Simulation summary

Within r²SCAN, an In atom (bonded to 5 O; to 6 O without the defect; 2.35 Å from the defect) at an O vacancy holding one H (charge +1; as H on metal; the missing O was bonded to 1 In, 2 Ga and 1 Zn; nearest metals Ga at 1.9 Å, Zn at 2.1 Å, In at 2.3 Å, Ga at 2.5 Å and Ga at 2.9 Å) in glassy InGaZnO<sub>4</sub> (remark: such values missed their lab check, which had only other elements; a learned potential made the glass) is found to have a quadrupole coupling C_Q of ¹¹⁵In of 328 MHz and a field-gradient asymmetry η of 0.20.
An In atom (bonded to 6 O; 3.78 Å from the defect) at an O vacancy holding one H (charge -1; as H on metal; the missing O was bonded to 3 In and 1 Ga; nearest metals Ga at 2.3 Å, In at 2.3 Å, In at 2.4 Å, In at 2.5 Å and Zn at 3.1 Å) in amorphous In-Ga-Zn-O (In:Ga:Zn = 1:2:1) was studied in LAK on r2SCAN geometries (remark: such values missed their lab check, which had only other elements; a learned potential made the glass; it may ionize in a larger cell; metals trap two of the electrons, and in HSE06 such forms are almost never as stable as charge +1; includes a lasting rearrangement of the glass; the sign means little, as η is near 1), where its quadrupole coupling C_Q of ¹¹⁵In equals 213 MHz.
An In atom (bonded to 5 O at 2.12 to 2.15 Å) in amorphous oxide of In and Zn in the atomic ratio 2:1 (defect-free, quenched sample 2) was studied in HSE06 on r2SCAN geometries (remark: such values missed their lab check, which had only other elements; a learned potential made the glass), where its quadrupole coupling C_Q of ¹¹⁵In equals -123 MHz.
Within r²SCAN, an In atom (bonded to 6 O; 3.96 Å from the defect) at an O vacancy (charge 0; the missing O was bonded to 2 In and 2 Zn; nearest metals Zn at 1.6 Å, In at 2.0 Å, Zn at 2.1 Å, In at 2.3 Å and Zn at 3.4 Å) in amorphous oxide of In and Zn in the atomic ratio 1:1 (remark: such values missed their lab check, which had only other elements; a learned potential made the glass; it may ionize in a larger cell) is found to have a quadrupole coupling C_Q of ¹¹⁵In of -154 MHz and a field-gradient asymmetry η of 0.88.
Within r2SCAN with semicore states, an In atom (bonded to 5 O at 2.05 to 2.47 Å) in amorphous In-Ga-Zn oxide (In:Ga:Zn = 3:1:1) (defect-free, quenched sample 1) (remark: such values missed their lab check, which had only other elements; a learned potential made the glass; the sign means little, as η is near 1) is found to have a quadrupole coupling C_Q of ¹¹⁵In of 219 MHz.
An In atom (bonded to 6 O; to 5 O without the defect; 3.35 Å from the defect) at an O vacancy (charge +2; the missing O was bonded to 3 In; nearest metals In at 1.7 Å, In at 2.3 Å, In at 2.4 Å, In at 3.1 Å and In at 3.3 Å) in amorphous In-Ga-Zn-O (In:Ga:Zn = 10:1:1) was studied in r²SCAN (remark: such values missed their lab check, which had only other elements; a learned potential made the glass; includes a lasting rearrangement of the glass; the sign means little, as η is near 1), where its quadrupole coupling C_Q of ¹¹⁵In equals -267 MHz and its field-gradient asymmetry η equals 0.90.
An In atom (with a share of the trapped electrons; neighbours O at 2.09, 2.22, 2.25 and 2.47 Å; nearest metal Zn at 2.91 Å; 3.88 Å from the defect) at an O vacancy holding one H (charge -1; as H on metal; the missing O was bonded to 1 In and 3 Zn; nearest metals Zn at 2.0 Å, Zn at 2.1 Å, Zn at 2.4 Å, In at 2.5 Å and Zn at 3.1 Å) in amorphous In-Zn oxide (In:Zn = 1:3) was studied in LAK on r2SCAN geometries (remark: such values missed their lab check, which had only other elements; a learned potential made the glass; it may ionize in a larger cell; metals trap two of the electrons, and in HSE06 such forms are almost never as stable as charge +1; includes a lasting rearrangement of the glass), where its quadrupole coupling C_Q of ¹¹⁵In equals -268 MHz and its field-gradient asymmetry η equals 0.67.
An In atom (neighbours O at 2.03, 2.13, 2.22 and 2.24 Å; H at 1.85 Å; nearest metal Ga at 2.85 Å; 1.85 Å from the defect) at an O vacancy holding one H (charge -1; as H on metal; the missing O was bonded to 1 In, 1 Ga and 2 Zn; nearest metals Zn at 2.0 Å, In at 2.1 Å, Zn at 2.3 Å, Ga at 2.4 Å and Zn at 2.9 Å) in amorphous In-Ga-Zn-O (In:Ga:Zn = 5:1:6) was studied in LAK on r2SCAN geometries (remark: such values missed their lab check, which had only other elements; a learned potential made the glass; it may ionize in a larger cell; metals trap two of the electrons, and in HSE06 such forms are almost never as stable as charge +1), where its quadrupole coupling C_Q of ¹¹⁵In equals 126 MHz and its field-gradient asymmetry η equals 0.51.
Within r²SCAN, an In atom (bonded to 6 O; 3.67 Å from the defect) at an O vacancy holding one H (charge -1; as H on metal; the missing O was bonded to 2 In and 2 Zn; nearest metals Zn at 1.5 Å, In at 2.1 Å, In at 2.2 Å, Zn at 2.4 Å and In at 3.4 Å) in amorphous In-Ga-Zn-O (In:Ga:Zn = 2:1:1) (remark: such values missed their lab check, which had only other elements; a learned potential made the glass; it may ionize in a larger cell; metals trap two of the electrons, and in HSE06 such forms are almost never as stable as charge +1; the sign means little, as η is near 1) is found to have a quadrupole coupling C_Q of ¹¹⁵In of 179 MHz and a field-gradient asymmetry η of 0.93.
Within LAK on r2SCAN geometries, an In atom (bonded to 6 O at 2.12 to 2.53 Å) in amorphous oxide of In and Zn in the atomic ratio 5:1 (defect-free, quenched sample 1) (remark: such values missed their lab check, which had only other elements; a learned potential made the glass) is found to have a quadrupole coupling C_Q of ¹¹⁵In of 271 MHz.
Within HSE06 on r2SCAN geometries, an In atom (bonded to 5 O at 2.10 to 2.18 Å) in glassy In<sub>2</sub>O<sub>3</sub> (defect-free, quenched sample 3) (remark: such values missed their lab check, which had only other elements; a learned potential made the glass) is found to have a quadrupole coupling C_Q of ¹¹⁵In of -134 MHz.
An In atom (bonded to 6 O; to 5 O without the defect; 3.83 Å from the defect) at an O vacancy holding one H (charge -1; as H on metal; the missing O was bonded to 2 In and 1 Ga; nearest metals In at 1.8 Å, In at 2.1 Å, Ga at 2.1 Å, In at 3.7 Å and Ga at 3.7 Å) in amorphous oxide of In and Ga in the atomic ratio 1:1 was studied in HSE06 on r2SCAN geometries (remark: such values missed their lab check, which had only other elements; a learned potential made the glass; metals trap two of the electrons, and in HSE06 such forms are almost never as stable as charge +1), where its quadrupole coupling C_Q of ¹¹⁵In equals -118 MHz.